| Crystal | Symmetry | Method | Result | measured |
|---|---|---|---|---|
| Tl4SnSe3 | I4/mcm | DFT (PBE) | calculated density 8.30 g/cm3; energy above the convex hull of competing phases 40 meV atom⁻¹; cohesive energy (E_coh) 2.73 eV atom⁻¹; density of states at the Fermi level 0.011 per eV per atom | Tl4SnSe3 (tetragonal, P4/ncc): density = 8.43 g/cm³ (calculated from lattice parameters, X-ray) |
| stibiocolumbite (NbSbO₄) | - | r²SCAN+rVV10 | heat of formation -2.35 eV atom⁻¹ | - |